DFT results

Calculations on Li interstitial at the Si-core 30° Shockley partial dislocation in SiC (silicon carbide) (F-43m) (Burgers vector 1/6⟨112⟩, line along ⟨110⟩, glide plane (111), core structure: glide set, with its core atoms paired along the line, one defect per 12.3 Å of line) with dielectric-dependent r2SCAN hybrid on r2SCAN geometries (remark: the same calculation in r2SCAN missed its lab check in Si) yield a binding energy to the dislocation (positive if they attract, charge +1) of 0.82 eV.